First-principles data

Formula  System  Theory  Remark  Result
loss of one H atom from adsorbed CHC(CF₃)O to the Ir(111) surface, leaving CC(CF₃)O* and H*  -  harmonic transition-state theory on RPBE//rev-vdW-DF2  -  log10 of the forward rate constant in s⁻¹ at 200 °C 5.6; log10 of the forward rate constant in s⁻¹ at 300 °C 6.9; log10 of the forward rate constant in s⁻¹ at 400 °C 7.9; log10(k_rev/s⁻¹) at 300 °C, per site at unit coverages 8.6
the reaction CH2C(C)C* → CH2CC* + C* on Ru(0001)  -  harmonic transition-state theory on rev-vdW-DF2  this method missed its lab check on barriers  log10 of the forward rate constant in s⁻¹ at 200 °C 8.3; log10 of the forward rate constant in s⁻¹ at 300 °C 9.3; log10 of the forward rate constant in s⁻¹ at 400 °C 9.9; log10(k_rev/s⁻¹) at 300 °C, per site at unit coverages 2.7
the reaction Mo(cyclo[CCHCHCHCH])(CO)2(NO)* → Mo(CO)2(NO)* + cyclo[CCHCHCHCH]* on Mo(110)  -  harmonic transition-state theory on rev-vdW-DF2  this method missed its lab check on barriers; a ligand is bound by another atom than usual; the barrier may be far too high, as the path may not begin at the reactant's lowest pose; DFT didn't follow the whole path  log10 of the forward rate constant in s⁻¹ at 200 °C -15.5; log10 of the forward rate constant in s⁻¹ at 300 °C -10.1; log10 of the forward rate constant in s⁻¹ at 400 °C -6.4
reaction Cu(cod)* → Cu(cyclo[CCH2CH2CHCHCH2CH2CH])* + H* on Al-terminated θ-CuAl2(001)  cod: 1,5-cyclooctadiene  harmonic transition-state theory on RPBE//rev-vdW-DF2  -  log10 of the forward rate constant in s⁻¹ at 200 °C 1.9; log10 of the forward rate constant in s⁻¹ at 300 °C 4.0; log10 of the forward rate constant in s⁻¹ at 400 °C 5.4